{"formula": "AbC CbA-stacked PtSSe/SnS2 heterobilayer with PtSSe on top, ordered Se-Pt-S from the bottom", "case": "sites lettered from the bottom, anions in capitals, strained to a common lattice", "xc": "rev-vdW-DF2", "remark": "not checked against measurements", "potential step (top vacuum minus bottom vacuum) [mV]": -733.3}
{"formula": "parallel bilayer of GaSe-type AlSe on SnS2 midway between AbC AbbA and AbC BccB stacking", "case": "sites lettered from the bottom, anions in capitals, strained to a common lattice", "xc": "HSE06-D3(BJ) on r²SCAN+rVV10 geometries", "remark": "not checked against measurements", "potential step (top vacuum minus bottom vacuum) [mV]": 42.4}